Computed values

We ran LAK on r2SCAN geometries on an O atom (neighbours Zn at 1.90 Å (which has 4 O), In at 2.08 Å (4 O), In at 2.18 Å (5 O); 2.62 Å from the defect) at interstitial H (charge -1; as H on metal; nearest metals In at 1.9 Å, In at 2.1 Å, Ga at 3.1 Å, Ga at 3.1 Å and Zn at 3.4 Å) in amorphous InGaZnO4 of low density (5.24 g/cm³) (remark: such values missed their lab check; a learned potential made the glass; usually not the lowest form at this charge; the sign means little, as η is near 1) and found that its quadrupole coupling C_Q of ¹⁷O is -3.87 MHz and its field-gradient asymmetry η is 0.92. We ran LAK on r2SCAN geometries on an O atom (bonded to 2 Ga and 2 Zn; 3.82 Å from the defect) at interstitial H (charge -1; as H on metal; nearest metals Zn at 1.7 Å, Zn at 1.7 Å, Zn at 2.4 Å, Zn at 3.1 Å and In at 3.1 Å) in amorphous In-Ga-Zn oxide (In:Ga:Zn = 1:3:2) (remark: such values missed their lab check; a learned potential made the glass; usually not the lowest form at this charge; the sign means little, as η is near 1) and found that its quadrupole coupling C_Q of ¹⁷O is -2.15 MHz. We ran r2SCAN with semicore states on an O atom (bonded to 1 In, 2 Ga and 1 Zn at 1.90 to 2.27 Å) in amorphous InGaZnO_x (In/Ga/Zn molar ratio 2/1/1) (quenched sample no. 7, free of defects) (remark: such values missed their lab check; a learned potential made the glass) and found that its quadrupole coupling C_Q of ¹⁷O is 4.30 MHz. We ran r2SCAN on an O atom (bonded to 2 In, 1 Ga and 1 Zn; 2.85 Å from the defect) at interstitial H (charge -1; as a hydroxyl; nearest metals Zn at 2.4 Å, In at 2.6 Å, In at 2.6 Å, In at 3.0 Å and In at 3.0 Å) in amorphous In-Ga-Zn oxide (In:Ga:Zn = 4:2:3) (remark: such values missed their lab check; a learned potential made the glass; it may ionize in a larger cell; metals trap two of the electrons, and in HSE06 such forms are almost never as stable as charge +1; includes a lasting rearrangement of the glass; the sign means little, as η is near 1) and found that its quadrupole coupling C_Q of ¹⁷O is -3.32 MHz and its field-gradient asymmetry η is 0.94. We ran LAK on r2SCAN geometries on an O atom (bonded to 2 In and 1 Zn at 1.88 to 2.15 Å) in amorphous InGaZnO_x (In/Ga/Zn molar ratio 2/2/1) (quenched sample no. 7, free of defects) (remark: such values missed their lab check; a learned potential made the glass) and found that its quadrupole coupling C_Q of ¹⁷O is 3.44 MHz. We ran r2SCAN on an O atom (bonded to 1 In, 1 Ga and 2 Zn; 2.77 Å from the defect) at an O vacancy holding one H (charge -1; as H on metal; the missing O was bonded to 3 In and 1 Zn; nearest metals Ga at 1.7 Å, In at 1.7 Å, In at 2.5 Å, In at 2.9 Å and Zn at 3.2 Å) in amorphous InGaZnO_x (In/Ga/Zn molar ratio 4/1/1) (remark: such values missed their lab check; a learned potential made the glass; metals trap two of the electrons, and in HSE06 such forms are almost never as stable as charge +1) and found that its quadrupole coupling C_Q of ¹⁷O is -2.37 MHz and its field-gradient asymmetry η is 0.50. When an O atom (bonded to 4 In at 2.06 to 2.54 Å) in amorphous indium gallium oxide with an atomic In:Ga ratio of 3:1 (quenched sample no. 3, free of defects) is calculated with r2SCAN with semicore states (remark: such values missed their lab check; a learned potential made the glass), the quadrupole coupling C_Q of ¹⁷O is 1.88 MHz. We ran LAK on r2SCAN geometries on an O atom (bonded to 1 Ga and 2 Zn; to 1 Ga and 3 Zn without the defect; 2.98 Å from the defect) at interstitial H (charge -1; as a hydroxyl; nearest metals Zn at 2.4 Å, Zn at 2.5 Å, Zn at 2.6 Å, Zn at 2.8 Å and Ga at 2.8 Å) in amorphous Ga-Zn oxide (Ga:Zn = 2:1) (remark: such values missed their lab check; a learned potential made the glass; metals trap two of the electrons, and in HSE06 such forms are almost never as stable as charge +1; includes a lasting rearrangement of the glass) and found that its quadrupole coupling C_Q of ¹⁷O is 4.56 MHz. We ran r2SCAN on an O atom (bonded to 3 Ga; 2.65 Å from the defect) at an O vacancy holding one H (charge +1; as H on metal; the missing O was bonded to 4 Ga; nearest metals Ga at 1.8 Å, Ga at 2.1 Å, Ga at 2.2 Å, Ga at 2.3 Å and Ga at 3.4 Å) in amorphous form of Ga2O3 (remark: such values missed their lab check; a learned potential made the glass) and found that its quadrupole coupling C_Q of ¹⁷O is 4.72 MHz and its field-gradient asymmetry η is 0.81. We ran r2SCAN on an O atom (bonded to 4 In; 3.12 Å from the defect) at interstitial H (charge -1; as a hydroxyl; nearest metals In at 2.5 Å, Zn at 2.7 Å, In at 2.7 Å, In at 2.8 Å and Zn at 3.1 Å) in amorphous InGaZnO_x (In/Ga/Zn molar ratio 3/1/1) (remark: such values missed their lab check; a learned potential made the glass; it may ionize in a larger cell; metals trap two of the electrons, and in HSE06 such forms are almost never as stable as charge +1) and found that its quadrupole coupling C_Q of ¹⁷O is 3.14 MHz and its field-gradient asymmetry η is 0.17. We ran HSE06 on r2SCAN geometries on an O atom (bonded to 2 In and 2 Zn at 1.97 to 2.20 Å) (the higher in coupling of 2 such) in amorphous In-Zn oxide (In:Zn = 1:2) (defect-free, quenched sample 1) (remark: such values missed their lab check; a learned potential made the glass) and found that its quadrupole coupling C_Q of ¹⁷O is 2.07 MHz. We ran HSE06 on r2SCAN geometries on an O atom (bonded to 4 In at 2.10 to 2.52 Å) in amorphous In-Ga-Zn oxide (In:Ga:Zn = 10:1:1) (defect-free, quenched sample 3) (remark: such values missed their lab check; a learned potential made the glass) and found that its quadrupole coupling C_Q of ¹⁷O is 2.76 MHz.